Simulation summary

r²SCAN predicts that molybdenum interstitial in amorphous Al3O3N (charge +1 e, most stable site in each amorphous cell, cell-averaged) (remark: this method missed its lab check; a learned potential made the glass) has a first-neighbour distance of the Mo atom of 2.16 Å.